Relaxed structures from a DFT study of these cases:
- bulk tetragonal (P4mm) BaTiO3; stress-free
- bulk cubic perovskite SrRuO3; stress-free
- bulk fcc Al; stress-free
- a shorted capacitor of tetragonal (P4mm) BaTiO3 (001) on SrO-ended SrRuO3(001) and under Al(001); 17 cation planes thick, ending in TiO2, cubic perovskite SrRuO3 and fcc Al strained to fit the film, abrupt single-domain model

They can include metastable forms, forms that only their symmetry keeps from distorting, and reference structures, such as a clean host or a free molecule. Many lattices were held, and may come from another functional. Learned potentials proposed many of the starting structures, and made any amorphous part.

A periodic stack of film and electrode (10 Al, 8 Ba, 36 O, 3 Ru, 4 Sr and 9 Ti atoms), relaxed in r2SCAN+rVV10 with its third lattice vector free:
70
Lattice="3.9652 0 0 0 3.9652 0 0 1.9826 59.0641" pbc="T T T"
O 1.983 1.983 0.025
Ti 1.983 1.983 1.856
O 0 1.983 2.004
O 1.983 3.965 2.004
Ba 0 3.965 3.951
O 1.983 1.983 4.089
Ti 1.983 1.983 5.918
O 0 1.983 6.067
O 1.983 3.965 6.067
Ba 0 3.965 8.014
O 1.983 1.983 8.151
Ti 1.983 1.983 9.978
O 0 1.983 10.129
O 1.983 3.965 10.129
Ba 0 3.965 12.078
O 1.983 1.983 12.216
Ti 1.983 1.983 14.043
O 0 1.983 14.197
O 1.983 3.965 14.197
Ba 0 3.965 16.148
O 1.983 1.983 16.291
Ti 1.983 1.983 18.117
O 0 1.983 18.274
O 1.983 3.965 18.275
Ba 0 3.965 20.221
O 1.983 1.983 20.37
Ti 1.983 1.983 22.191
O 0 1.983 22.358
O 1.983 3.965 22.358
Ba 0 3.965 24.293
O 1.983 1.983 24.459
Ti 1.983 1.983 26.274
O 0 1.983 26.466
O 1.983 3.965 26.466
Ba 0 3.965 28.365
O 1.983 1.983 28.557
Ti 1.983 1.983 30.374
O 0 1.983 30.633
O 1.983 3.965 30.639
Al 0 1.983 32.509
Al 1.983 3.965 32.515
Al 1.983 1.983 34.532
Al 0 3.965 34.451
Al 0 1.983 36.481
Al 1.983 3.965 36.528
Al 1.983 1.983 38.58
Al 0 3.965 38.558
Al 0 1.983 40.426
Al 1.983 3.965 41.328
O 1.983 3.965 43.09
Sr 0 1.983 43.643
O 1.983 1.983 45.191
O 0 3.965 45.192
Ru 1.983 3.965 45.229
O 1.983 3.965 47.186
Sr 0 1.983 47.291
O 1.983 1.983 49.154
O 0 3.965 49.155
Ru 1.983 3.965 49.158
Sr 0 1.983 51.096
O 1.983 3.965 51.114
O 1.983 1.983 53.135
O 0 3.965 53.135
Ru 1.983 3.965 53.068
Sr 0 1.983 54.936
O 1.983 3.965 55.077
Ti 1.983 3.965 56.883
O 1.983 1.983 56.995
O 0 3.965 56.994
Ba 0 1.983 58.944

A periodic stack of film and electrode (10 Al, 8 Ba, 36 O, 3 Ru, 4 Sr and 9 Ti atoms), relaxed in r2SCAN+rVV10 with its third lattice vector free:
70
Lattice="3.9652 0 0 0 3.9652 0 0 1.9826 59.0708" pbc="T T T"
O 0 1.983 1.866
O 1.983 3.965 1.865
Ti 1.983 1.983 2.056
O 1.983 1.983 3.872
Ba 0 3.965 4.035
O 0 1.983 5.968
O 1.983 3.965 5.967
Ti 1.983 1.983 6.133
O 1.983 1.983 7.955
Ba 0 3.965 8.103
O 0 1.983 10.051
O 1.983 3.965 10.051
Ti 1.983 1.983 10.209
O 1.983 1.983 12.034
Ba 0 3.965 12.177
O 0 1.983 14.126
O 1.983 3.965 14.126
Ti 1.983 1.983 14.281
O 1.983 1.983 16.107
Ba 0 3.965 16.249
O 0 1.983 18.199
O 1.983 3.965 18.198
Ti 1.983 1.983 18.352
O 1.983 1.983 20.179
Ba 0 3.965 20.322
O 0 1.983 22.277
O 1.983 3.965 22.276
Ti 1.983 1.983 22.43
O 1.983 1.983 24.258
Ba 0 3.965 24.399
O 0 1.983 26.349
O 1.983 3.965 26.349
Ti 1.983 1.983 26.501
O 1.983 1.983 28.331
Ba 0 3.965 28.476
O 0 1.983 30.427
O 1.983 3.965 30.426
Ti 1.983 1.983 30.54
O 1.983 1.983 32.344
Sr 0 3.965 32.484
O 0 1.983 34.283
O 1.983 3.965 34.281
Ru 1.983 1.983 34.352
O 1.983 1.983 36.301
Sr 0 3.965 36.319
O 0 1.983 38.256
Ru 1.983 1.983 38.252
O 1.983 3.965 38.257
Sr 0 3.965 40.118
O 1.983 1.983 40.223
O 0 1.983 42.217
Ru 1.983 1.983 42.18
O 1.983 3.965 42.218
Sr 0 3.965 43.766
O 1.983 1.983 44.321
Al 1.983 1.983 46.085
Al 0 3.965 46.981
Al 0 1.983 48.848
Al 1.983 3.965 48.827
Al 1.983 1.983 50.878
Al 0 3.965 50.925
Al 1.983 3.965 52.875
Al 0 1.983 52.958
Al 1.983 1.983 54.893
Al 0 3.965 54.902
O 1.983 1.983 56.768
O 0 3.965 56.777
Ti 1.983 3.965 57.031
O 1.983 3.965 58.849
Ba 0 1.983 59.037
